We ran HSEsol on a neutral O vacancy (next to 2 Pt and 1 Sn) in a sheet of SnPtO4 (36-atom cell) (remark: doubtful) and found that its electron affinity (EA) is 5.73 eV. When a LiSrAs(010) slab (Pnma) (thickness t = 4.5 Å) is calculated with BEEF-vdW, the electron affinity (EA) is 2.81 eV. When the (001) surface of CsKO (C2/m) (13.5 Å film) is calculated with HISS+SOC, the electron affinity (EA) is 0.85 eV. We ran r2SCAN-L on a 2D form of HfZrSnSe6 (R3) (1 ML) and found that its electron affinity (EA) is 5.54 eV. We ran GGA-PBEsol on the (100) surface of Ga2AlNP2 (I-4m2) (3.6 Å film) and found that its electron affinity (EA) is 4.12 eV. We ran GGA-PBEsol on an In2GaP2Sb(010) slab (Cm) (thickness t = 4.2 Å) and found that its electron affinity (EA) is 3.67 eV. When neutral V_Y in a sheet of yttrium iodide (32 atoms/cell) is calculated with HSE06 hybrid DFT (remark: doubtful), the electron affinity (EA) is 6.16 eV. When an ordered In0.75Ga0.25P0.5Sb0.5(11-20) slab (R3m) (thickness t = 10.8 Å) is calculated with DFT-LDA, the electron affinity (EA) is 4.26 eV. When a RbKMgH4(100) slab (I4mm) (thickness t = 10.1 Å) is calculated with r2SCAN meta-GGA, the electron affinity (EA) is 0.53 eV. We ran HSE06 hybrid DFT on a SrCuS2(001) slab (Cmcm) (thickness t = 9.0 Å) and found that its electron affinity (EA) is 3.92 eV. When a Sr2OTe(100) slab (Cmcm) (thickness t = 10.6 Å) is calculated with HSE06 hybrid DFT, the electron affinity (EA) is 1.99 eV. When a B3N2P(100) slab (I-4m2) (thickness t = 5.5 Å) is calculated with TASK, the electron affinity (EA) is 3.62 eV. When a sodium peroxide(110) slab (Cmce) (thickness t = 6.4 Å) is calculated with r2SCAN+D3(BJ)-ATM, the electron affinity (EA) is 0.94 eV. We ran DFT-LDA on a 2D form of ZrTiSnS6 (R3) (2-layer slab) (remark: doubtful: the cells may differ in a second way, such as a distortion that only some of them made, so their differences needn't come from the stated change) and found that its electron affinity (EA) is 6.26 eV. We ran HSE06 hybrid DFT on a cesium hexachloroselenate(110) slab (Fm-3m) (thickness t = 7.3 Å) and found that its electron affinity (EA) is 3.40 eV. When a Ba2Zn2O2SeTe(11-20) slab (P3m1) (thickness t = 10.5 Å) is calculated with HISS+SOC, the electron affinity (EA) is 1.69 eV.